DFT results

Within PBE0, Zn<sub>3</sub>S<sub>2</sub>Te (space group P3m1) is found to have a computed band gap E<sub>g</sub> of 1.78 eV.